{"compound": "CoBr2·2H2O", "space_group": "C2/m", "method": "r2SCAN+U+rVV10", "maximum spin moment within an atomic sphere [μB]": 2.56}